GGA-PBEsol gives Ca2Co4B4ON (Cmmm) (-1.2% uniaxial strain along [100]) a softest optical mode frequency at q = 0 (negative if unstable) of 174.1 1/cm.
PET-MAD-S 1.6 (machine-learned potential) gives CsLiSnBr4Cl2 (C2, #5) (-2% (001) biaxial strain) a softest optical mode frequency at q = 0 (negative if unstable) of 29.87 1/cm.
DFT-LDA gives α-SnO (uniaxial strain ∥ [110]: -3%) a softest optical mode frequency at q = 0 (negative if unstable) of 122.0 1/cm.
HSE06 hybrid DFT gives Na2PbCl6 (P-3m1, #164) a softest optical mode frequency at q = 0 (negative if unstable) of -63.68 1/cm.
HSE06 hybrid DFT predicts that Mg2Zn2S3Te (R3m, #160) (+1.5% (0001) biaxial strain, out-of-plane dimension fixed) has a softest optical mode frequency at q = 0 (negative if unstable) of 37.54 1/cm.
r2SCAN+D3(BJ) predicts that Hf2SSeTe2 (P3m1) has a softest optical mode frequency at q = 0 (negative if unstable) of 13.60 1/cm.
HSEsol gives MgCo (P4/mmm) a softest optical mode frequency at q = 0 (negative if unstable) of 238.0 1/cm.
HSE06+D3 predicts that VF5 (P4/n, #85) (pressurized to 3 GPa) has a softest optical mode frequency at q = 0 (negative if unstable) of 86.52 1/cm.
DFT-LDA predicts that Lu3TlC (Pm-3m, #221) (lattice parameters set to La3TlC values) has a softest optical mode frequency at q = 0 (negative if unstable) of 28.38 1/cm.
DFT-LDA predicts that ScRhAu2 (P4/mmm, #123) has a softest optical mode frequency at q = 0 (negative if unstable) of 101.7 1/cm.
PET-OMat-S (machine-learned potential) predicts that LiAg2SbS4 (I-4, #82) (uniaxial strain ∥ [110]: +0.5%) has a softest optical mode frequency at q = 0 (negative if unstable) of 31.04 1/cm.
GGA-PBEsol gives Ru2FePd5 (I4/mmm, #139) (remark: not the ground state) a softest optical mode frequency at q = 0 (negative if unstable) of 118.7 1/cm.
HSE06 hybrid DFT gives HfRu2Sb2 (I4/mmm, #139) a softest optical mode frequency at q = 0 (negative if unstable) of 28.11 1/cm.
MACE-MPA-0 (machine-learned potential) predicts that MgAl2SiO6 (R-3, #148) has a softest optical mode frequency at q = 0 (negative if unstable) of 231.7 1/cm.
PET-OMat-S (machine-learned potential) predicts that PtAl4 (R-3m) has a softest optical mode frequency at q = 0 (negative if unstable) of 68.41 1/cm.
MACE-MPA-0 (machine-learned potential) predicts that Ag5Li (Pmmm, #47) (lattice parameters set to Ag5Cu values) has a softest optical mode frequency at q = 0 (negative if unstable) of 41.81 1/cm.
GGA-PBEsol predicts that ordered Sn0.3Ge0.1Si0.6 (R3m, #160) (shear strain of +2.25% between the [0001] and [11-20] directions) has a softest optical mode frequency at q = 0 (negative if unstable) of 38.82 1/cm.
vdW-DF2 predicts that InN (uniaxial strain ∥ [11-20]: -0.8%) has a softest optical mode frequency at q = 0 (negative if unstable) of 82.41 1/cm.
MACE-MPA-0 (machine-learned potential) predicts that PdAuAgIn2 (P3m1) (on the lattice of NiAuAgIn2) has a softest optical mode frequency at q = 0 (negative if unstable) of 57.41 1/cm.
GGA-PBEsol gives La2Ag3Ga (Cm) a softest optical mode frequency at q = 0 (negative if unstable) of 57.20 1/cm, an electron-phonon coupling constant λ of 0.522 and a mean free path of electrons at 300 K of 4.033 nm.
HSE06 hybrid DFT predicts that BaSrNiGa (R3m, #160) (pressurized to 2 GPa) has a softest optical mode frequency at q = 0 (negative if unstable) of 50.36 1/cm.
r2SCAN meta-GGA predicts that GaAl3PBi3 (Cm, #8) has a softest optical mode frequency at q = 0 (negative if unstable) of 36.39 1/cm.
PET-OMAD-S (machine-learned potential) predicts that TiTaCu2 (Fm-3m, #225) has a softest optical mode frequency at q = 0 (negative if unstable) of 118.7 1/cm.
PET-OMAD-S (machine-learned potential) gives SnHg4Se2Te3 (R3m, #160) a softest optical mode frequency at q = 0 (negative if unstable) of -42.50 1/cm.
HISS predicts that Rb2HgSiSe4 (I-42m, #121) (lattice parameters set to K2HgSiSe4 values) has a softest optical mode frequency at q = 0 (negative if unstable) of 39.34 1/cm.
GGA-PBEsol predicts that GdScO3 (Pnma) (+3% uniaxial strain along [100], other dimensions held) has a softest optical mode frequency at q = 0 (negative if unstable) of 76.69 1/cm.
MACE-MPA-0 (machine-learned potential) gives Sr3GeO (Imma, #74) a softest optical mode frequency at q = 0 (negative if unstable) of 18.38 1/cm.
DFT-LDA gives Ir2Si (I4/mmm, #139) (lattice parameters set to Pt2Si values) a softest optical mode frequency at q = 0 (negative if unstable) of 108.2 1/cm.
GGA-PBEsol gives AgHg2AlTe4 (I-42m, #121) a softest optical mode frequency at q = 0 (negative if unstable) of 25.32 1/cm, an average lattice thermal conductivity at 300 K of 1.251 W/(m K), a κ_ph(300 K) perpendicular to the c axis of 1.359 W/(m K), a phonon thermal conductivity along the c-axis at 300 K of 1.035 W/(m K) and a direction-averaged lattice contribution to the thermal conductivity at 300 K with every element isotopically pure of 1.254 W/(m K).
r2SCAN meta-GGA predicts that AgSbS (C2/m, #12) (pressurized to 6 GPa) has a softest optical mode frequency at q = 0 (negative if unstable) of 42.50 1/cm.
PET-OMAD-S (machine-learned potential) gives Pt3Rh (Pm-3m) (at 6 GPa) a softest optical mode frequency at q = 0 (negative if unstable) of 141.2 1/cm.
MACE-MPA-0 (machine-learned potential) gives ordered Ba0.5Sr0.5Mg2 (F-43m, #216) a softest optical mode frequency at q = 0 (negative if unstable) of 79.74 1/cm.